monoclinic CsHgBrICl in P2_1/m was studied in LAK (remark: doubtful: it includes the strain energy of another functional's geometry), where its alloy formation enthalpy from the P21/m parent compounds CsHgBrI2 and CsHgBrCl2 equals 8.291 meV/atom.